DFT results

RPBE at r²SCAN's lattice predicts that a defect pair of a Be-for-In substitution and a Sn-for-In substitution in InP (Cs geometry, charge q = 0) has a ⟨d(Be–P)⟩ (defect Be, 4 neighbors, 64-site cell, 1 k-point) of 2.248 Å.